When N on O's site next to interstitial H in HfO2 in Pca21 (charge -2, at a 4-fold site of O, C1 symmetry) is calculated with r2SCAN meta-GGA, the mean separation of the defect's hydrogen atom from 2 neighbouring hafnium atoms is 1.989 Å, the mean separation of the defect's nitrogen atom from 4 neighbouring hafnium atoms is 2.121 Å and the net integrated spin magnetization is 0 μ_B. We ran r²SCAN on HSE06 geometries on Cu_Ti in anatase (TiO2) (charge -2, spin 1/2, about C2v symmetry, nucleus: Ti with 6 O at 1.83 to 2.02 Å, 2.99 Å from the atom with the most spin, mean of 4 alike) and found that its site spin magnetisation (Voronoi-cell integration) is -0.002 electrons. We ran transition-state theory with Eckart tunneling on CCSD(T)//ωB97X-D3(BJ) on the gas-phase oxidative addition of HI to PtCl2(CO) to form PtHCl2I(CO) (remark: the same calculation in ωB97M-V missed its lab check on rates; overstated, as the saddle lies below the reactants; may be far slower at low pressure; its basis overbinds saddles with such heavy atoms, so the barrier is probably too low) and found that its log10 rate constant (cm3 molecule-1 s-1, 100 °C, high-P limit) is -9.6, its log10 rate constant (cm3 molecule-1 s-1, 200 °C, high-P limit) is -9.7, its log10 rate constant (cm3 molecule-1 s-1, 300 °C, high-P limit) is -9.9 and its log10 rate constant (cm3 molecule-1 s-1, 400 °C, high-P limit) is -10.2. When Br on Te's site in trigonal Te in P3121 is calculated with DD-RSH-CAM (remark: an unsure finite-size correction; spin-orbit coupling matters here, and is left out; a charge may not be stable; this method missed its lab check), the (+1/0) CTL above the VBM is 0.38 eV, the (+1/0) CTL below the CBM is 0.06 eV, the (0/−1) CTL above the VBM is 0.41 eV and the (0/−1) CTL below the CBM is 0.03 eV.